r2SCAN+rVV10 gives Ga substituting for Mn in In2MnZnF6 in Fm-3m (1 in 4) (remark: doubtful: the moment doesn't fit the electron count, so bands are partly filled on this k-mesh) a M_tot per cell of 14.89 μB and a largest on-site spin moment of 4.405 μB.

GGA-PBEsol gives a cadmium-for-indium substitution (Cd(In)) (next to 4 Ag, 2 Au and 3 In) in Au3Ag4In5 in Cm, no. 8 (on 1 of 15 sublattice sites) a substitution energy E_sub of 0.01 eV.

TM predicts that the (111) surface of ZrCd3 in Pm-3m (12.5 Å film) (remark: doubtful: it includes the strain energy of another functional's geometry) has a surface energy γ of 1.41 J/m^2.

GGA-PBEsol predicts that the (010) surface of Hf3NbCN2 in Imm2 (11.3 Å film) has a D(E) averaged from about 0.2 eV below to about 0.2 eV above E_F of 0.485 states/eV per atom.